Simulation summary

## wurtzite BeTe (space group P63mc), carriers: holes
PBEsol, with HSE06's band energies results
acoustic phonons' share of the holes' resistance, to the nearest 5%: 20 %
holes' density-of-states mass on HSE06's bands: 0.38 mₑ

## Sr₂Mg₂Cu₃Zn₁₂ (space group R-3m), (11-23) facet
r²SCAN results
surface energy: 0.96 J/m2